YPd2Si [P6_3/mmc, No. 194], (11-20)-oriented surface, 10.6 Å slab | r2SCAN | surface formation energy 1.46 J/m^2
CaAgCuSi2 [I-4m2, No. 119] | AM05 | mean atomic volume 17.3 Å^3/atom